Computed values

Compound; Space group; Case; Functional; Remark; Result
LaPdGeN; P4/nmm, #129; carbon-on-nitrogen substitution (C_{N}), 1 in 8; DFT (r2SCAN); -; "a-axis length 3.981 angstrom; unit-cell parameter c 8.916 angstrom; mean shortest interatomic distance from the doping site 1.898 angstrom; per-atom volume change ΔV/V0 0.591 %"
2H-NbS2; P63/mmc; -; DFT (LDA); -; density of states within about 0.4 eV of the Fermi energy 0.720 states/eV per atom
(100)-oriented CdSnWO6 surface; P4_2nm, #102; 7.3 Å film; GAM; -; E_vac − E_VBM 7.26 eV
RuRhCoAl; P3m1, #156; -; DFT-PBEsol; without LO-TO splitting; ω_max(Γ) 373 cm-1